First-principles data

According to PBEsol on r2SCAN+rVV10 geometries, an isolated slab of 6 cation layers cleaved from bulk rutile TiO2 (P42/mnm) along the (110) plane (2×1 cell, bare, 2 Ga_Ti + 1 V_O per 38 Å² cell, dopants in the second cation layer) (remark: the same calculation in r2SCAN+rVV10 missed its lab check) has a segregation energy of Ga from the film's middle, negative if favorable of 0.053 eV per Ga.